DFT results

According to r²SCAN, trigonal HgPb₅S₃Te₃ (P3m1) has a hole mass (harmonic mean over directions) of 0.515 m_e and a median energy of the optical transitions of 2.531 eV. At the mTASK level, trigonal PtNa₂C₆N₆ (P3̄1m) (+1.5% isotropic strain within the (0001) plane) (remark: doubtful) shows a hole mass (harmonic mean over directions) of 4.470 m_e. According to rVV10, C10H14O4Pt (P-1) (remark: doubtful) has a hole mass (harmonic mean over directions) of 2.320 m_e. At the GGA-PBEsol level, tetragonal Al₂GeS (I4̄2d) (at 6 GPa) shows a hole mass (harmonic mean over directions) of 0.517 m_e and a median energy of the optical transitions of 3.761 eV. According to GGA-PBEsol, monoclinic AlCaCuSe₃ (Cm) (remark: doubtful) has a hole mass (harmonic mean over directions) of 0.741 m_e. According to r2SCAN+rVV10, rhombohedral Ge₄SeF₆ (R3) has a hole mass (harmonic mean over directions) of 0.701 m_e. At the r2SCAN+D3(BJ) level, C20H16 (P-1) (at 1.5 GPa) (remark: doubtful: the cell isn't fully relaxed) shows a hole mass (harmonic mean over directions) of 2.648 m_e. At the mTASK level, tetragonal NbTlBa₂O₆ (I4/m) (remark: doubtful) shows a hole mass (harmonic mean over directions) of 0.657 m_e. At the r²SCAN level, chalcopyrite GaLiSe₂ shows a hole mass (harmonic mean over directions) of 0.491 m_e. At the rSCAN level, orthorhombic NaHS (Cmme) shows a hole mass (harmonic mean over directions) of 1.361 m_e. At the GGA-PBEsol level, orthorhombic HgSrGeSe₄ (Ama2) (at 1 GPa) shows a hole mass (harmonic mean over directions) of 0.528 m_e. At the GGA-PBEsol level, rhombohedral Ti₃La₄O₁₂ (R3̄) (+1.8% shear deformation between [112̄0] and [11̄00]) shows a hole mass (harmonic mean over directions) of 1.241 m_e, an energy relative to the unstrained cell of 1.113 meV/atom and a shear stress of 1.639 GPa. At the r²SCAN level, rhombohedral CrLiSe₂ (R3̄m) shows a hole mass (harmonic mean over directions) of 0.789 m_e and a largest spin moment on one atom of 3.156 μB. At the TASK level, monoclinic B₆As₅Sb (Pm) (-1% isotropic strain within the (100) plane) shows a hole mass (harmonic mean over directions) of 0.200 m_e. At the LDA level, triclinic C₇H₇ClN₂S (P1̄) (at 2 GPa) (remark: doubtful) shows a hole mass (harmonic mean over directions) of 2.938 m_e. At the r2SCAN+D3(BJ) level, monoclinic C₅H₁₁NO₂ (P2₁/c) (at 6 GPa) (remark: doubtful) shows a hole mass (harmonic mean over directions) of 3.243 m_e.